Computed values

Calculations on interstitial O near the interface of SiO2 on 4H-SiC(11-20) (1.0 Å into the amorphous SiO2 from interface 2, bonded to 2 Si at charge +2, bonded to 2 Si at charge -2) with HSE06 (remark: one site in one model; the defect moves or rebonds away from this site; its depth differs with its charge; this method missed its lab check) yield an isotropic C$\bar{1}$3 hyperfine coupling of the atom with the most spin at charge state +1 of 186.2 MHz.